Calculated properties

methylated amorphous SiO2 (a model of SiOCH), with 2.8 Si-CH3 and 1.4 OH per nm², reaction CF3COOH → O2CCF3* + H* (opening one of the surface's Si-O bonds), 1.45 nm² cell, gas at 10 Pa by transition-state theory on optB88-vdW//r2SCAN+rVV10 (remark: r2SCAN+rVV10 missed its lab check on sticking probabilities; one patch of a glass that a learned potential made; the product can fall back, so it assumes a further step that takes 1 s; the slab may have a lower form; with estimated vibrations) => log10(r_net / s⁻¹) per site at 150 °C, competing reactions neglected -15.0, log10(r_net / s⁻¹) per site at 250 °C, competing reactions neglected -14.9, log10(r_net / s⁻¹) per site at 350 °C, competing reactions neglected -14.8, log10(r_net / s⁻¹) per site at 450 °C, competing reactions neglected -14.7